Calculated properties

- rhombohedral intermetallic Sc2Co3Al (#166): HSE06 (remark: doubtful: a missing or small moment may come from starting with too little spin, or none) DOS within ~0.4 eV of EF 0.662 states/eV per atom
- orthorhombic intermetallic Ag6Cu5Al (#38), neutral Cu vacancy (V_Cu) (next to 4 Ag, 2 Al and 6 Cu), cell size N_atoms = 36: HSE06 DOS within ~0.4 eV of EF 0.256 states/eV per atom
- cubic intermetallic Ti8Mo4NiRh3 (#221): PBEsol DOS within ~0.4 eV of EF 0.729 states/eV per atom, mixing enthalpy with respect to Fm-3m Ti2MoNi and Fm-3m Ti2MoRh -3.917 meV/atom
- RuIr6Ni (P4/mmm), neutral Ru-on-Ni antisite, 32-atom cell: vdW-DF-cx DOS within ~0.4 eV of EF 1.004 states/eV per atom
- rhombohedral intermetallic Ti3Pd4 (#148), neutral Pd vacancy (V_Pd) (8-fold site), cell size N_atoms = 28: PBEsol DOS within ~0.4 eV of EF 1.089 states/eV per atom
- hexagonal Ba2AuCuAs2 (barium gold copper arsenide) (#187), Pb substitutional on Cu (Pb_Cu), 1/4 substitution: r²SCAN DOS within ~0.4 eV of EF 0.222 states/eV per atom
- triclinic ordered NbMoS2.5Se1.5 (#1), P substitutional on Se (P_Se) (site 1 of 3), 1/6 substitution: LDA DOS within ~0.4 eV of EF 0.570 states/eV per atom
- hexagonal HfPdGe (hafnium palladium germanide) (#186), neutral Hf vacancy (V_Hf), cell size N_atoms = 36: r2SCAN+SOC DOS within ~0.4 eV of EF 0.359 states/eV per atom
- tetragonal Ti2NbC2N (#107), neutral Ti vacancy (V_Ti) (next to 2 C and 4 N), cell size N_atoms = 30: HSE06 DOS within ~0.4 eV of EF 0.213 states/eV per atom
- gray antimony (Sb), substitutional Sc dopant (Sc_Sb), 1.85% Sc doping: HSE06 (remark: doubtful: the k-mesh, or the interpolation on it, may be too coarse) DOS within ~0.4 eV of EF 0.123 states/eV per atom
- Ru5Rh (P-6m2), neutral N interstitial, 54-atom cell: N12 DOS within ~0.4 eV of EF 0.951 states/eV per atom
- B8 aluminum arsenide, Sn substitutional on Al (Sn_Al), 1/18 substitution: BEEF-vdW DOS within ~0.4 eV of EF 0.207 states/eV per atom
- cubic intermetallic YbPt3 (#221): LAK DOS within ~0.4 eV of EF 0.785 states/eV per atom
- tetragonal Mg5CuNi2O8 (magnesium copper nickel oxide) (#123): PBEsol DOS within ~0.4 eV of EF 0.227 states/eV per atom, degree of spin polarisation around EF -4.57 %, maximum spin magnetic moment on a single atom 1.387 Bohr magnetons
- hexagonal Ti4C3S (#194): r2SCAN+rVV10 DOS within ~0.4 eV of EF 0.270 states/eV per atom
- rhombohedral Sc2SnAs (scandium tin arsenide) (#166): optB88-vdW DOS within ~0.4 eV of EF 0.393 states/eV per atom